formula, space group, system, method, remark, result
MgAcReO6, P312, -, HSEsol, -, calculated direct band gap 3.127 eV
NbCu2(11-20) surface, P6/mmm, 10.6 Å thick, GGA-PBEsol, -, surface energy γ 2.49 J/m^2
Bi2Te3-type In2Te3, -, "substitutional Ca on the In site (Ca_In), 1-in-14 replacement", LDA, "doubtful: the cells may differ in a second way, such as a distortion that only some of them made, so their differences needn't come from the stated change", DOS within ~0.4 eV of E_F 0.391 states/eV per atom
Nb4W3, Cm, -, PET-OMAD-S (machine-learned potential), -, lowest q = 0 optical phonon frequency ν_opt (minus sign if imaginary) 101.8 cm^-1
Mg5ZnO6, P-4m2, "substitutional N on the O site (N_O) (site 1 of 3), 1-in-12 replacement", HSE06, -, calculated largest gap near E_F 2.596 eV; calculated energy gap between occupied and unoccupied states 2.596 eV; net μ_spin per cell 1 μ_B; largest atomic spin magnetic moment 0.540 μ_B
YScAgCu, P4mm, -, GGA-PBEsol, -, DOS within ~0.4 eV of E_F 0.842 states/eV per atom
SnS2, I41/amd, "substitutional Be on the Sn site (Be_Sn), 1-in-8 replacement", GGA-PBEsol, -, c-axis length 9.998 angstrom; mean dopant-site bond length (CN = 6) 2.416 angstrom; relative variation of the volume per atom -0.693 %
MgRhIn2(001) surface, Cmcm, 4.2 Å thick, HSEsol, -, calculated bandgap energy 0.00 eV